Calculated properties

Calculations on the 13 O atoms (those within 4 Å of the defect) at interstitial H (charge -1; as H on metal; nearest metals Zn at 1.7 Å, Ga at 1.7 Å, Zn at 2.7 Å, Zn at 3.0 Å and Zn at 3.1 Å) in amorphous GaZnO_x (Ga/Zn = 1/2) with DFT (r2SCAN) (remark: not checked against measurements; a learned potential made the glass; usually not the lowest form at this charge; without the cell's charged background, about 0.2 eV higher per unit of positive charge) yield an initial-state ⟨EB(defect) − EB(no defect)⟩ for the O 1s level of the same atoms of 0.12 eV. Calculations on the 13 non-hydroxyl O atoms (those within 4 Å of the defect) at interstitial H (charge +1; as a hydroxyl; nearest metals Ga at 2.4 Å, Ga at 2.5 Å, Zn at 2.9 Å, In at 3.1 Å and Ga at 3.2 Å) in non-crystalline In–Ga–Zn oxide with [In]:[Ga]:[Zn] = 1:2:1 with DFT (r2SCAN) (remark: not checked against measurements; a learned potential made the glass; without the cell's charged background, about 0.2 eV higher per unit of positive charge) yield an initial-state ⟨EB(defect) − EB(no defect)⟩ for the O 1s level of the same atoms of 0.07 eV. With DFT (r2SCAN), we obtain for the 15 O atoms (those within 4 Å of the defect) at an O vacancy holding one H (charge -1; as H on metal; the missing O was bonded to 4 In; nearest metals In at 1.8 Å, In at 2.1 Å, In at 2.5 Å, In at 2.5 Å and Ga at 3.4 Å) in non-crystalline In–Ga–Zn oxide with [In]:[Ga]:[Zn] = 4:1:1 (remark: not checked against measurements; a learned potential made the glass; it may ionize in a larger cell; metals trap two of the electrons, and in HSE06 such forms are almost never as stable as charge +1; without the cell's charged background, about 0.2 eV higher per unit of positive charge) an initial-state ⟨EB(defect) − EB(no defect)⟩ for the O 1s level of the same atoms of 0.00 eV. Calculations on the 9 non-hydroxyl O atoms (those within 4 Å of the defect) at interstitial H (charge -1; as a hydroxyl; nearest metals Zn at 2.6 Å, In at 2.7 Å, Ga at 3.4 Å, Ga at 3.5 Å and Zn at 3.6 Å) in low-density a-InGaZnO4 (ρ = 5.24 g/cm³) with DFT (r2SCAN) (remark: not checked against measurements; a learned potential made the glass; metals trap two of the electrons, and in HSE06 such forms are almost never as stable as charge +1; includes a lasting rearrangement of the glass; without the cell's charged background, about 0.2 eV higher per unit of positive charge) yield an initial-state ⟨EB(defect) − EB(no defect)⟩ for the O 1s level of the same atoms of 0.06 eV. With DFT (r2SCAN), we obtain for the 15 non-hydroxyl O atoms (those within 4 Å of the defect) at an O vacancy holding two H (charge +2; as one H on metal and a hydroxyl; the missing O was bonded to 2 In and 2 Zn; nearest metals Zn at 1.9 Å, Zn at 1.9 Å, In at 2.6 Å, In at 2.9 Å and Zn at 3.3 Å) in amorphous InZnO_x (In/Zn = 1/5) (remark: not checked against measurements; a learned potential made the glass; without the cell's charged background, about 0.2 eV higher per unit of positive charge) an initial-state ⟨EB(defect) − EB(no defect)⟩ for the O 1s level of the same atoms of 0.04 eV. Calculations on the 17 O atoms (those within 4 Å of the defect) at an O vacancy holding two H (charge 0; as two H on metals; the missing O was bonded to 2 In and 2 Ga; nearest metals In at 1.9 Å, Ga at 2.1 Å, In at 2.1 Å, Ga at 2.9 Å and Ga at 3.4 Å) in amorphous InGaO_x (In/Ga = 2/1) with DFT (r2SCAN) (remark: not checked against measurements; a learned potential made the glass; includes a lasting rearrangement of the glass) yield an initial-state ⟨EB(defect) − EB(no defect)⟩ for the O 1s level of the same atoms of -0.08 eV. With DFT (r2SCAN), we obtain for the 11 O atoms (those within 4 Å of the defect) at an O vacancy (charge +2; the missing O was bonded to 1 In and 2 Ga; nearest metals Ga at 1.8 Å, In at 2.4 Å, Ga at 2.7 Å, Ga at 3.2 Å and In at 3.6 Å) in amorphous In-Ga-Zn oxide (In:Ga:Zn = 1:1:2) (remark: not checked against measurements; a learned potential made the glass; without the cell's charged background, about 0.2 eV higher per unit of positive charge) an initial-state ⟨EB(defect) − EB(no defect)⟩ for the O 1s level of the same atoms of 0.19 eV. With DFT (r2SCAN), we obtain for the 11 non-hydroxyl O atoms (those within 4 Å of the defect) at interstitial H (charge +1; as a hydroxyl; nearest metals Ga at 2.3 Å, In at 2.6 Å, Ga at 2.7 Å, In at 2.9 Å and In at 2.9 Å) in amorphous In-Ga oxide (In:Ga = 1:5) (remark: not checked against measurements; a learned potential made the glass; without the cell's charged background, about 0.2 eV higher per unit of positive charge) an initial-state ⟨EB(defect) − EB(no defect)⟩ for the O 1s level of the same atoms of 0.18 eV. With DFT (r2SCAN), we obtain for the 12 O atoms (those within 4 Å of the defect) at an O vacancy holding one H (charge +1; as H on metal; the missing O was bonded to 3 In and 1 Zn; nearest metals In at 2.0 Å, Zn at 2.3 Å, In at 2.4 Å, In at 2.5 Å and Zn at 2.8 Å) in non-crystalline In–Ga–Zn oxide with [In]:[Ga]:[Zn] = 2:1:3 (remark: not checked against measurements; a learned potential made the glass; without the cell's charged background, about 0.2 eV higher per unit of positive charge) an initial-state ⟨EB(defect) − EB(no defect)⟩ for the O 1s level of the same atoms of 0.15 eV. Calculations on the 13 O atoms (those within 4 Å of the defect) at an O vacancy holding one H (charge +1; as H on metal; the missing O was bonded to 3 In and 1 Zn; nearest metals Zn at 2.0 Å, In at 2.1 Å, In at 2.2 Å, In at 2.8 Å and In at 3.5 Å) in amorphous InZnO_x (In/Zn = 2/1) with DFT (r2SCAN) (remark: not checked against measurements; a learned potential made the glass; without the cell's charged background, about 0.2 eV higher per unit of positive charge) yield an initial-state ⟨EB(defect) − EB(no defect)⟩ for the O 1s level of the same atoms of 0.12 eV. Calculations on the 21 non-hydroxyl O atoms (those within 4 Å of the defect) at an O vacancy holding two H (charge +2; as one H on metal and a hydroxyl; the missing O was bonded to 2 Ga and 1 Zn; nearest metals Ga at 1.7 Å, Zn at 2.0 Å, Ga at 2.5 Å, Zn at 2.9 Å and Ga at 3.1 Å) in amorphous GaZnO_x (Ga/Zn = 2/1) with DFT (r2SCAN) (remark: not checked against measurements; a learned potential made the glass; includes a lasting rearrangement of the glass; without the cell's charged background, about 0.2 eV higher per unit of positive charge) yield an initial-state ⟨EB(defect) − EB(no defect)⟩ for the O 1s level of the same atoms of 0.09 eV. Calculations on the 9 O atoms (those within 4 Å of the defect) at interstitial H (charge -1; as H on metal; nearest metals Zn at 1.6 Å, In at 2.1 Å, In at 2.6 Å, In at 3.0 Å and In at 3.4 Å) in non-crystalline In–Ga–Zn oxide with [In]:[Ga]:[Zn] = 2:1:2 with DFT (r2SCAN) (remark: not checked against measurements; a learned potential made the glass; usually not the lowest form at this charge; without the cell's charged background, about 0.2 eV higher per unit of positive charge) yield an initial-state ⟨EB(defect) − EB(no defect)⟩ for the O 1s level of the same atoms of -0.20 eV.